Calculated properties

Within r2SCAN, near-interface Si dangling bond (back bonds: 2 Si, 1 O) in Al₂O₃ on Si(001) (0.6 Å into the Si from interface 2, the lower (001) face of Si against Al2O3, total charge 0, reaction: Si• + H2 → Si-H + H) (remark: one path at one site in one model; the released atom ends up bonded, not free; only H's modes are counted; the same calculation in HSE06 missed its lab check) is found to have a change in forward barrier height due to zero-point energy, for hydrogen of -0.154 eV, a zero-point correction to the forward migration or reaction barrier for ²H of -0.109 eV, a zero-point energy correction to the reverse barrier for hydrogen of -0.196 eV, a change in reverse barrier height due to zero-point energy, D case of -0.139 eV, a reaction ZPE change, products minus reactants, with ¹H of 0.042 eV and a ΔE_ZPE (reaction, D) of 0.029 eV.

Within r2SCAN, V_O defect in the interface region of a-HfO₂ on a-In₃GaZn₂O₈ (2.0 Å into the amorphous HfO2 from interface 1, total charge +1, reaction: H in the O vacancy → the vacancy + H on a nearby anion) (remark: one path at one site in one model; may include a change elsewhere in the stack; the products have a lower arrangement; only H's modes are counted; not checked against measurements) is found to have a change in forward barrier height due to zero-point energy, for hydrogen of -0.039 eV, a zero-point correction to the forward migration or reaction barrier for ²H of -0.028 eV, a zero-point energy correction to the reverse barrier for hydrogen of -0.168 eV, a change in reverse barrier height due to zero-point energy, D case of -0.119 eV, a reaction ZPE change, products minus reactants, with ¹H of 0.128 eV and a ΔE_ZPE (reaction, D) of 0.091 eV.

a Ga dangling bond (backed by three N) near the interface of Si3N4 on the polar faces of Al0.25Ga0.75N (0.6 Å into the Al0.25Ga0.75N from interface 1, the metal face, (0001), of Al0.25Ga0.75N against Si3N4, total charge 0, reaction: among the atoms of Ga• + HF, a step that breaks Al-H and N-H and forms H-H) was studied in r2SCAN (remark: one path at one site in one model; a more direct path may be much lower; a carrier stays in the bands, so the reacting atoms have another charge; only H's modes are counted; not checked against measurements), where its change in forward barrier height due to zero-point energy, for hydrogen equals -0.119 eV, its zero-point correction to the forward migration or reaction barrier for ²H equals -0.084 eV, its zero-point energy correction to the reverse barrier for hydrogen equals -0.026 eV, its change in reverse barrier height due to zero-point energy, D case equals -0.019 eV, its reaction ZPE change, products minus reactants, with ¹H equals -0.093 eV and its ΔE_ZPE (reaction, D) equals -0.066 eV.

an O vacancy near the interface of HfO2/SiO2 on Si0.75Ge0.25(001) strained to Si (2.6 Å into the amorphous SiO2 from interface 1, the upper (001) face of Si0.75Ge0.25 against SiO2, total charge +1, reaction: among the atoms of Si-H-Si, a step that breaks Si-H and forms O-H) was studied in r2SCAN (remark: one path at one site in one model; a more direct path may be much lower; only H's modes are counted, with one too many at the saddle; not checked against measurements), where its change in forward barrier height due to zero-point energy, for hydrogen equals -0.048 eV, its zero-point correction to the forward migration or reaction barrier for ²H equals -0.034 eV, its zero-point energy correction to the reverse barrier for hydrogen equals -0.117 eV, its change in reverse barrier height due to zero-point energy, D case equals -0.083 eV, its reaction ZPE change, products minus reactants, with ¹H equals 0.069 eV and its ΔE_ZPE (reaction, D) equals 0.049 eV.

Within r2SCAN, V_O defect in the interface region of a-SiO₂ on a-InGaZnO₄ (5.9 Å into the amorphous SiO2 from interface 2, total charge 0, reaction: Si-Si + HF → Si-F + H-Si) (remark: one path at one site in one model; may include a change elsewhere in the stack; the reactants have a lower arrangement; only H's modes are counted; not checked against measurements) is found to have a change in forward barrier height due to zero-point energy, for hydrogen of -0.136 eV, a zero-point correction to the forward migration or reaction barrier for ²H of -0.096 eV, a zero-point energy correction to the reverse barrier for hydrogen of -0.105 eV, a change in reverse barrier height due to zero-point energy, D case of -0.074 eV, a reaction ZPE change, products minus reactants, with ¹H of -0.031 eV and a ΔE_ZPE (reaction, D) of -0.022 eV.

Within r2SCAN, an O vacancy in the near-interface region of SiO₂ on polar-face 4H-SiC (0.9 Å into the amorphous SiO2 from interface 1, the Si face, (0001), of 4H-SiC against SiO2, total charge +1, reaction: Si-H-Si → Si-Si + H on a nearby anion) (remark: one path at one site in one model; the products have a lower arrangement; only H's modes are counted; not checked against measurements) is found to have a change in forward barrier height due to zero-point energy, for hydrogen of -0.073 eV, a zero-point correction to the forward migration or reaction barrier for ²H of -0.052 eV, a zero-point energy correction to the reverse barrier for hydrogen of -0.138 eV, a change in reverse barrier height due to zero-point energy, D case of -0.098 eV, a reaction ZPE change, products minus reactants, with ¹H of 0.065 eV and a ΔE_ZPE (reaction, D) of 0.046 eV.

a regular Al-O bond near the interface of Al2O3 on Al0.25Ga0.75N(0001) (1.6 Å into the amorphous Al2O3 from interface 1, the Ga face, (0001), of Al0.25Ga0.75N against Al2O3, total charge 0, reaction: among the atoms of Al-O + HF, a step that breaks O-Al, Al-F, O-H and Al-F and forms O-H, O-Al, Al-F and Al-F) was studied in r2SCAN (remark: one path at one site in one model; a more direct path may be much lower; only H's modes are counted, with one too many at the saddle; not checked against measurements), where its change in forward barrier height due to zero-point energy, for hydrogen equals -0.051 eV, its zero-point correction to the forward migration or reaction barrier for ²H equals -0.036 eV, its zero-point energy correction to the reverse barrier for hydrogen equals -0.049 eV, its change in reverse barrier height due to zero-point energy, D case equals -0.034 eV, its reaction ZPE change, products minus reactants, with ¹H equals -0.002 eV and its ΔE_ZPE (reaction, D) equals -0.002 eV.

a Ga dangling bond (backed by two As and one O) near the interface of Al2O3 on cation-terminated In0.5Ga0.5As(001) (0.5 Å into the In0.5Ga0.5As from interface 1, the upper cation-terminated (001) face of In0.5Ga0.5As against Al2O3, total charge -1, reaction: Ga-H + H in a bond of the channel → bare Ga + H2) was studied in r2SCAN (remark: one path at one site in one model; the bonds that change differ from those named; only H's modes are counted, with one too many at the saddle; not checked against measurements), where its change in forward barrier height due to zero-point energy, for hydrogen equals -0.003 eV, its zero-point correction to the forward migration or reaction barrier for ²H equals -0.002 eV, its zero-point energy correction to the reverse barrier for hydrogen equals 0.016 eV, its change in reverse barrier height due to zero-point energy, D case equals 0.011 eV, its reaction ZPE change, products minus reactants, with ¹H equals -0.019 eV and its ΔE_ZPE (reaction, D) equals -0.013 eV.

Within r2SCAN, an O vacancy near the interface of amorphous Hf0.5Zr0.5O2 on amorphous SiO2 (0.3 Å into the amorphous Hf0.5Zr0.5O2 from interface 1, total charge +1, reaction: H in the O vacancy → the vacancy + H on a nearby anion) (remark: one path at one site in one model; the end is hardly a minimum; the products have a lower arrangement; only H's modes are counted, with one too many at the saddle; not checked against measurements) is found to have a change in forward barrier height due to zero-point energy, for hydrogen of -0.055 eV, a zero-point correction to the forward migration or reaction barrier for ²H of -0.039 eV, a zero-point energy correction to the reverse barrier for hydrogen of -0.088 eV, a change in reverse barrier height due to zero-point energy, D case of -0.062 eV, a reaction ZPE change, products minus reactants, with ¹H of 0.032 eV and a ΔE_ZPE (reaction, D) of 0.023 eV.

an O vacancy near the interface of amorphous HfO₂ on monolayer WS₂ (6.1 Å into the amorphous HfO2 from interface 1, total charge +1, reaction: H in the O vacancy → the vacancy + H on a nearby anion) was studied in r2SCAN+rVV10 (remark: one path at one site in one model; only H's modes are counted, with one too many at the saddle; not checked against measurements), where its change in forward barrier height due to zero-point energy, for hydrogen equals -0.025 eV, its zero-point correction to the forward migration or reaction barrier for ²H equals -0.017 eV, its zero-point energy correction to the reverse barrier for hydrogen equals -0.128 eV, its change in reverse barrier height due to zero-point energy, D case equals -0.091 eV, its reaction ZPE change, products minus reactants, with ¹H equals 0.103 eV and its ΔE_ZPE (reaction, D) equals 0.073 eV.

host O atom near the interface of a-HfO₂ on a-InGa₃Zn₂O₈ (5.5 Å into the amorphous HfO2 from interface 2, total charge +1, reaction: O-H → H on another O, sought towards the channel's middle) was studied in r2SCAN (remark: one path at one site in one model; only H's modes are counted, with one too many at the saddle; not checked against measurements), where its change in forward barrier height due to zero-point energy, for hydrogen equals 0.011 eV, its zero-point correction to the forward migration or reaction barrier for ²H equals 0.008 eV, its zero-point energy correction to the reverse barrier for hydrogen equals -0.012 eV, its change in reverse barrier height due to zero-point energy, D case equals -0.009 eV, its reaction ZPE change, products minus reactants, with ¹H equals 0.024 eV and its ΔE_ZPE (reaction, D) equals 0.017 eV.

Within r2SCAN, an N dangling bond (backed by two Si) near the interface of Si3N4 on the polar faces of GaN (2.7 Å into the amorphous Si3N4 from interface 1, the Ga face, (0001), of GaN against Si3N4, total charge +1, reaction: N-H + H on an anion → bare N + H2) (remark: one path at one site in one model; a route with other bond changes is lower; the end was held apart, and is no minimum; the H2 is bound to the site; a doubtful saddle; no saddle lies above both ends; more than one step, with one saddle converged; the path dips below its start; only H's modes are counted; not checked against measurements) is found to have a change in forward barrier height due to zero-point energy, for hydrogen of -0.244 eV, a zero-point correction to the forward migration or reaction barrier for ²H of -0.173 eV, a zero-point energy correction to the reverse barrier for hydrogen of 0.000 eV, a change in reverse barrier height due to zero-point energy, D case of 0.000 eV, a reaction ZPE change, products minus reactants, with ¹H of -0.244 eV and a ΔE_ZPE (reaction, D) of -0.173 eV.

Within r2SCAN, V_O defect in the interface region of a-HfO₂ on a-InGaZnO₄ (5.7 Å into the amorphous HfO2 from interface 1, total charge 0, reaction: the O vacancy + H2 → 2 H on its cations) (remark: one path at one site in one model; may include a change elsewhere in the stack; only H's modes are counted; not checked against measurements) is found to have a change in forward barrier height due to zero-point energy, for hydrogen of -0.184 eV, a zero-point correction to the forward migration or reaction barrier for ²H of -0.130 eV, a zero-point energy correction to the reverse barrier for hydrogen of -0.176 eV, a change in reverse barrier height due to zero-point energy, D case of -0.125 eV, a reaction ZPE change, products minus reactants, with ¹H of -0.008 eV and a ΔE_ZPE (reaction, D) of -0.006 eV.

Within r2SCAN, V_O defect in the interface region of a-ZrO₂ on a-Al₂O₃ (5.2 Å into the amorphous Al2O3 from interface 1, total charge +1, reaction: H in the O vacancy → the vacancy + H on a nearby anion) (remark: one path at one site in one model; only H's modes are counted; not checked against measurements) is found to have a change in forward barrier height due to zero-point energy, for hydrogen of -0.059 eV, a zero-point correction to the forward migration or reaction barrier for ²H of -0.042 eV, a zero-point energy correction to the reverse barrier for hydrogen of -0.158 eV, a change in reverse barrier height due to zero-point energy, D case of -0.112 eV, a reaction ZPE change, products minus reactants, with ¹H of 0.099 eV and a ΔE_ZPE (reaction, D) of 0.070 eV.

Within r2SCAN, a near-interface Ge dangling bond with three Ge back-bonds at Al₂O₃/Ge(001) (0.6 Å into the Ge from interface 2, the lower (001) face of Ge against Al2O3, total charge +1, reaction: Ge-H + H on an anion → bare Ge + H2) (remark: one path at one site in one model; a doubtful saddle; no saddle lies above both ends; the reactants have a lower arrangement; a lower spin state wasn't relaxed; only H's modes are counted; not checked against measurements) is found to have a change in forward barrier height due to zero-point energy, for hydrogen of -0.128 eV, a zero-point correction to the forward migration or reaction barrier for ²H of -0.090 eV, a zero-point energy correction to the reverse barrier for hydrogen of 0.000 eV, a change in reverse barrier height due to zero-point energy, D case of 0.000 eV, a reaction ZPE change, products minus reactants, with ¹H of -0.128 eV and a ΔE_ZPE (reaction, D) of -0.090 eV.

Within r2SCAN, a Si dangling bond backed by two O and one Si near the SiO₂/Si(111) interface (1.4 Å into the amorphous SiO2 from interface 1, total charge 0, reaction: Si• + H2 → Si-H + H) (remark: one path at one site in one model; the released atom ends up bonded, not free; an end point may not be fully relaxed; more than one step, with one saddle converged; only H's modes are counted; the same calculation in HSE06 missed its lab check) is found to have a change in forward barrier height due to zero-point energy, for hydrogen of -0.082 eV, a zero-point correction to the forward migration or reaction barrier for ²H of -0.058 eV, a zero-point energy correction to the reverse barrier for hydrogen of -0.167 eV, a change in reverse barrier height due to zero-point energy, D case of -0.118 eV, a reaction ZPE change, products minus reactants, with ¹H of 0.085 eV and a ΔE_ZPE (reaction, D) of 0.060 eV.